Crystal & Space group & Functional & Result \\
\hline
InGaTeO6(30-32) surface & #150 & DFT-r2SCAN & ionization energy 7.46 eV \\
CdZnSeS & P2221 & DFT-r2SCAN & hole mass in the heaviest direction 0.82 mₑ; holes' distance to the next band at their edge 0.06 eV; holes' least distance to the next band, among the states near their edge 0.00 eV; distance from the holes' edge to the other spin's 0.00 eV \\
BaCa2O3 & #164 & DFT-r2SCAN & formation energy -2.98 eV per atom \\
Ce3SbN & P63/mmc & DFT-r2SCAN & formation energy -1.21 eV per atom \\